[CCSD(T)//ωB97X-D3(BJ)] the gas-phase dissociative electron attachment e⁻ + MoCl(OEt) → MoCl⁻ + OEt (remark: not checked against measurements; a ground state's spin is unsure; a structure keeps a stray imaginary mode): thermochemical threshold at 0 K = 2.46 eV
[r2SCAN ΔSCF on r2SCAN+rVV10 geometries] Ru(0001) with one hcp-bound O atom per four top-layer Ru atoms (2×2 periodicity), C atom (in C6H18N3Ti; bonded to 3 H and N; one of 6 alike) of the adsorbed product of the step Ti(NMe2)4 → Ti(NMe2)3* + NMe2*, surface coverage 0.99 nm⁻² (remark: not checked against measurements; the product may have lower forms; the hole is probably overscreened in this small cell; a charge-transfer final state, so the main line may lie higher): C 1s core-level shift (CLS) from C bonded to 3 H and one N in an isolated TDMAT molecule, referred to the vacuum level by adding the adsorbate-free slab's work function = 0.35 eV, final-state (screening) part of the C 1s shift (relative to C bonded to 3 H and N in gaseous Ti(NMe2)4, after adding the adsorbate-free surface's work function) = -1.25 eV
[ωB97M-V//ωB97X-D3(BJ)] gas-phase dissociation ZnMe(GeH3)⁻ → Zn(GeH3)⁻ + CH3 (remark: not checked against measurements): dissociation energy D_0 = 1.52 eV
[r2SCAN+rVV10] normal Ga-O bond near the interface of a-HfO₂ on a-InGa₃Zn₂O₈, 1.6 Å into the amorphous InGa3Zn2O8 from interface 2, total charge 0, reaction: among the atoms of Ga-O + H2, a step that breaks Ga-O, In-O, In-O, Hf-O, Hf-H and H-H and forms In-H, O-Hf and O-H (remark: one path at one site in one model; the products have a lower arrangement; not checked against measurements): EFS relative to neutral site + H₂(g) = 1.77 eV
[r2SCAN] S solute at the Σ5(310)[001] STGB in bcc Mo, area per solute atom of 0.78 nm² (remark: not checked against measurements): energy change on moving the solute from a substitutional site in bulk Mo to its most stable site on either fracture surface = -4.86 eV
[ωB97M-V/SMD//B3LYP-D4] wet-etch step in which HCl in water breaks the Al-O bond of the Al₂O₃ cluster model AlF₂(H₂O)-OAl(OH)₂(H₂O), 3 additional explicit water molecules, 1 M preassociated etchant, incoming ligand binds to the metal first (remark: this method missed its lab check; the change with temperature is unreliable; the metal has fewer neighbors than in many solids, so may react far more easily than its film; the metal may hold too few waters; ωB97M-V's barriers on metals are below measured ones; forms with a further bridge, which can be much lower, were left out): maximum Gibbs energy rise from the reactants or any minimum to a later transition state at 80 °C = 45.4 kJ/mol, log10 of the per-bond transition state theory rate in s⁻¹ at 80 °C with 1 M preformed etchant complex = 6.1
[transition-state theory on optB88-vdW//r2SCAN+rVV10] hydroxylated m-ZrO₂(-111) surface (4.5 bridging OH/nm²), reaction Hf(MeCp)2Me(OMe) → Hf(MeCp)2(OMe)* + Me* (Hf(MeCp)2Me(OMe) = methoxo(methyl)bis(methylcyclopentadienyl)hafnium), 1.33 nm² supercell, gas pressure 10 Pa (remark: r2SCAN+rVV10 missed its lab check on sticking probabilities; includes a rearrangement of the surface; the product can fall back, so it assumes a further step that takes 1 s; with estimated vibrations): log10 of the net rate per site in s⁻¹ at 150 °C, ignoring competing reactions = -0.4, log10 of the net rate per site in s⁻¹ at 250 °C, ignoring competing reactions = -3.3, log10 of the net rate per site in s⁻¹ at 350 °C, ignoring competing reactions = -5.5, log10 of the net rate per site in s⁻¹ at 450 °C, ignoring competing reactions = -7.1
[DD-PBE0] N_O defect in a-In-Ga-Zn-O with a cation ratio of In:Ga:Zn = 1:1:2, EF at CBM, vs. ½N₂ and ½O₂, original O-site coordination: 1 Ga (1.88 Å) + 3 Zn (2.02, 2.07, 2.08 Å) (remark: a learned potential made the glass; not checked against measurements, and a related check on crystals missed; a single hole may be bound too weakly; one site in one model; may include the glass's own relaxation): ΔEf (charge 0) = 4.70 eV
[LDA] wurtzite Al0.75Sc0.25N with Hf on 6.25% of the cation sites and compensating vacancies on 2.08% of the cation sites, (0001) film at 0% biaxial strain, one quasi-random Al32Sc12Hf3N48 cell (remark: the same calculation in r2SCAN+rVV10 missed its lab check): optical dielectric constant normal to the c-axis = 5.38, electronic dielectric constant along [0001] = 5.76
[PBEsol] beta-nickel monoaluminide, Ti at the Al position (TiAl) (remark: not checked against measurements): diagonal component of the isotropic elastic dipole tensor, P11 = P22 = P33 (positive for lattice expansion) = 3.2 eV
[rev-vdW-DF2] (benzene)(1,3-cyclohexadiene)ruthenium adsorbed on bare RuO2(110), molecular adsorption, coverage 0.85 nm⁻² (remark: partly dissociated, with a bond stretched by over 18%; at best metastable, as a reacted form is lower in r2SCAN+rVV10): shortest adsorbate–surface Ru–O distance = 1.95 Å
[r2SCAN+rVV10] a-HfO₂ surface, F surface density 6.7 nm⁻², top Hf atom (originally bonded to 5 F and 1 O) carrying 2 I (the surface has 2 F fewer), 1.19 nm² supercell (remark: a state may be metastable; one patch of a glass that a learned potential made; the surface is metastable, as it has a lower form): q_Bader(Hf) = 2.66 e, total Bader charge of the ligands = -1.16 e, outward atomic displacement of Hf = 0.06 Å, bond length from the Hf atom to its nearest bonded surface atom = 1.99 Å, number of remaining Hf–surface bonds = 5
[transition-state theory on optB88-vdW//r2SCAN+rVV10] TiN(100) (clean surface), reaction BuCHCH2 → C6H11* + H* (by C-H scission, on the surface's metal atoms; BuCHCH2 = 1-hexene), 1.16 nm² supercell, gas pressure 10 Pa (remark: r2SCAN+rVV10 missed its lab check on sticking probabilities; assumes that the H is carried off; crowded by its periodic images): log10 of the net rate per site in s⁻¹ at 150 °C, ignoring competing reactions = -5.2, log10 of the net rate per site in s⁻¹ at 250 °C, ignoring competing reactions = -4.4, log10 of the net rate per site in s⁻¹ at 350 °C, ignoring competing reactions = -3.8, log10 of the net rate per site in s⁻¹ at 450 °C, ignoring competing reactions = -3.3
[r2SCAN with HSE06 band edges] cubic boron monoarsenide [F-43m], Zn interstitial (Znᵢ) (remark: a lower state may be missing; a further charge may be stable): maximum stable charge state, q_max = 2 e, lowest stable charge state = 0.00 e
[rev-vdW-DF2] HfCl₂(ads) on HfN(100) with Hf/N termination: net atoms-in-molecules (AIM) charge of the adsorbate = -0.38 e, work-function difference between the surface with and without the adsorbate, one adsorbate per 1.03 nm² = 0.46 eV, highest harmonic wavenumber of the adsorbate = 294 cm^-1
[r2SCAN+rVV10] amorphous SiOCN containing 11 atomic percent hydrogen (modeled as Si₄₀O₄₀N₁₈C₁₀H₁₄), reaction Si-O + HF → Si-F + H-O of one molecule with one Si-O bond, pre-reaction complex at one 1.63 Å bond chosen for a low-energy transition state, attacked Si bonded to 4 O, leaving O bonded to 2 Si, Si–O–Si angle 144° (remark: the glass is a bond-switching model): QTAIM charge of the attacked Si center = 3.26 e, net Bader charge on the departing O = -1.63 e, q_Bader(F of the molecule) = -0.80 e, partial charge (Bader) on the transferred H = 0.76 e
[PBEsol] half-Heusler MgNiSb: unit cell dimension a = 6.010 Å; vs measured: a = 6.045 Å (C1_b)
[transition-state theory on rev-vdW-DF2//r2SCAN+rVV10] β-ZrF₄(-111) surface, ligand transfer F* + HCl → Cl* + HF, which hands Cl to a top Zr atom (originally bonded to 6 F), 1.80 nm² supercell (remark: r2SCAN+rVV10 missed its lab check on barriers; the products lie above the transition state): log10 of the gas-surface reaction rate per open site in s⁻¹ at 1 Torr and 150 °C, gas phase as the initial state = -0.3, log10 of the gas-surface reaction rate per open site in s⁻¹ at 1 Torr and 250 °C, gas phase as the initial state = 0.2, log10 of the gas-surface reaction rate per open site in s⁻¹ at 1 Torr and 350 °C, gas phase as the initial state = 0.6, log10 of the rate constant (s⁻¹) from the adsorbed state at 150 °C = 5.7, log10 of the rate constant (s⁻¹) from the adsorbed state at 250 °C = 6.9, log10 of the rate constant (s⁻¹) from the adsorbed state at 350 °C = 7.6
[vdW-DF2] Al(NMe2)3 adsorbed on bare Cu(111), molecular adsorption, coverage 0.67 nm⁻² (remark: the same calculation in r2SCAN+rVV10 missed its lab check; counts from the monomer, though the vapour can be largely dimers): E_slab+ads − E_slab − E_ads,free = -0.76 eV
[ωB97M-V//ωB97X-D3(BJ)] gaseous ReBr3, name: rhenium tribromide: spin multiplicity of the ground state = 5
[r2SCAN-D4//ωB97X-D3(BJ)] gaseous AlH2Br, name: bromodihydridoaluminium (remark: this method's mean absolute error is over its lab check's limit): vertical ionization potential = 10.32 eV
[DD-PBE0] O_i in amorphous Ga₂O₃, Fermi level at the CBM, chemical potential set by ½O₂, site forming a peroxide-type O–O dimer in the 0 charge state, with Ga neighbors at 1.89 and 2.02 Å from one atom and 1.88 and 2.05 Å from the other (remark: a learned potential made the glass; not checked against measurements, and a related check on crystals missed; a single hole may be bound too weakly; one site in one model): ΔEf (charge -1) = -0.19 eV
[PBE0-D3(BJ)//ωB97X-D3(BJ)] gas-phase dissociative ionization e⁻ + Ru(C4H6) → Ru⁺ + 1,3-C4H6 + 2 e⁻, ligand: butadiene (remark: not checked against measurements; an atom's spin-orbit lowering may be too small): thermochemical threshold at 0 K = 9.57 eV
[LDA] tetragonal (P42/nmc) HfO2 with Al on 3.12% of the cation sites and Ta on 3.12% of the cation sites, stress-free, one quasi-random Hf30AlTaO64 cell (remark: not checked against measurements; the cell is held, and may deform if free): direction-averaged optical permittivity = 5.19